tetragonal Y5AlSe4 (I4/m) / HSE06 / computed band gap 0.00 eV
triclinic KAg2MnBr8 (P-1) / HSE06 / computed band gap 0.14 eV